DFT results

formula & space group & method & calculated direct gap E$_g$,dir [eV] \\
\hline
rhombohedral Pb$_4$S$_2$SeTe & R3m & TASK & 1.474 \\